DFT results

Crystal & Symmetry & Method & G-modulus [GPa] & Young's modulus of elasticity [GPa] \\
\hline
Ga3Mo6N4 & P-6m2 & r2SCAN & 121 & 313 \\
Ti$_4$Sr$_3$Cs$_2$O$_{11}$F$_2$ & Fmm2, orthorhombic & r2SCAN+rVV10 & 40 & 102 \\
Ti$_4$Sc$_5$N$_7$ & Cm, monoclinic & r2SCAN & 141 & 341 \\
Hf$_5$Sc$_2$S$_{13}$ & R3, rhombohedral & r2SCAN+rVV10 & 28 & 69 \\
La2RuN3 & Immm & r2SCAN & 84 & 215 \\
TiThLaTlO$_6$ & P4/nmm, tetragonal & r2SCAN & 27 & 72 \\
La15AgCu16O48 & I4/mmm & r2SCAN+U & 73 & 191 \\
Sr3Mg3Al8 & Immm & r2SCAN & 36 & 87 \\